DFT results

α-quartz SiO<sub>2</sub> [P3<sub>2</sub>21, trigonal], carbon-copper pair (C<sub>O</sub>–Cu<sub>i</sub>), charge 0, spin 1/2, about C1 symmetry, nucleus: O with 2 Si at 1.61 to 1.63 Å, 3.71 Å from the atom with the most spin by HSE06 hybrid DFT => isotropic ¹⁷O hyperfine coupling a -4.60 MHz, axial ¹⁷O hyperfine coupling b (A∥ = a + 2b) -0.84 MHz, quadrupole coupling eQVzz/h of ¹⁷O -5.64 MHz, field-gradient asymmetry η 0.25, net spin on the atom (in its Voronoi cell) 0.005 electrons, net s spin on the atom (in its PAW sphere) 0.001 electrons
alpha-Al2O3 [R-3c], interstitial H, charge 0, spin 1/2, about S6 symmetry, nucleus: O with 4 Al at 1.85 to 1.97 Å, 4.23 Å from the atom with the most spin, mean of 6 alike by DD-PBE0 on HSE06 geometries (remark: this charge is never the stable one) => isotropic ¹⁷O hyperfine coupling a -1.34 MHz, axial ¹⁷O hyperfine coupling b (A∥ = a + 2b) -0.31 MHz, quadrupole coupling eQVzz/h of ¹⁷O 2.33 MHz, net spin on the atom (in its Voronoi cell) 0.001 electrons
monoclinic HfO<sub>2</sub> [P2<sub>1</sub>/c, monoclinic], gold-on-hafnium substitution (AuHf), charge -2, spin 1/2, about C1 symmetry, nucleus: O with 2 Hf at 1.99 to 2.06 Å and 1 Au at 2.08 Å, 2.08 Å from the atom with the most spin by DD-PBE0 on HSE06 geometries => isotropic ¹⁷O hyperfine coupling a -72.8 MHz, axial ¹⁷O hyperfine coupling b (A∥ = a + 2b) -18.4 MHz, quadrupole coupling eQVzz/h of ¹⁷O -3.61 MHz, net spin on the atom (in its Voronoi cell) 0.112 electrons
rutile TiO<sub>2</sub>, hydrogen-hydrogen pair (H<sub>i</sub>–H<sub>i</sub>), charge +1, spin 1/2, about C1 symmetry, nucleus: O with 3 Ti at 1.87 to 2.03 Å, 2.03 Å from the atom with the most spin by DD-PBE0 on HSE06 geometries (remark: this charge is never the stable one) => isotropic ¹⁷O hyperfine coupling a 5.36 MHz, axial ¹⁷O hyperfine coupling b (A∥ = a + 2b) -2.58 MHz, net spin on the atom (in its Voronoi cell) 0.013 electrons
monoclinic ZrO<sub>2</sub> [P2<sub>1</sub>/c, monoclinic], iron-on-zirconium substitution (FeZr), charge -1, spin 5/2, about C1 symmetry, nucleus: O with 2 Zr at 2.03 to 2.04 Å and 1 Fe at 2.05 Å, 2.05 Å from the atom with the most spin by DD-PBE0 on HSE06 geometries => isotropic ¹⁷O hyperfine coupling a -11.2 MHz, axial ¹⁷O hyperfine coupling b (A∥ = a + 2b) -3.59 MHz, quadrupole coupling eQVzz/h of ¹⁷O -1.17 MHz, net spin on the atom (in its Voronoi cell) 0.125 electrons
wurtzite ZnO [P6<sub>3</sub>mc, hexagonal], platinum-on-zinc substitution (PtZn), charge +1, spin 1/2, about Cs symmetry, nucleus: O with 4 Zn at 1.98 to 1.99 Å, 3.4 Å from the atom with the most spin by PBEsol on HSE06 geometries => isotropic ¹⁷O hyperfine coupling a -21.9 MHz, axial ¹⁷O hyperfine coupling b (A∥ = a + 2b) -2.07 MHz, quadrupole coupling eQVzz/h of ¹⁷O 0.48 MHz, net spin on the atom (in its Voronoi cell) 0.019 electrons
ordered Hf<sub>0.5</sub>Zr<sub>0.5</sub>O<sub>2</sub> [Pc, monoclinic], zirconium vacancy (VZr), polar orthorhombic phase, Hf and Zr in alternate (001) planes, charge -3, spin 1/2, about C1 symmetry, nucleus: O with 2 Hf at 2.16 to 2.28 Å, 2 Zr at 2.17 to 2.28 Å and 1 O at 2.20 Å, 2.2 Å from the atom with the most spin by r2SCAN on HSE06 geometries (remark: this charge is never the stable one; in a test radical the isotropic part was over 25% off the all-electron value) => isotropic ¹⁷O hyperfine coupling a -59.1 MHz, axial ¹⁷O hyperfine coupling b (A∥ = a + 2b) -31.1 MHz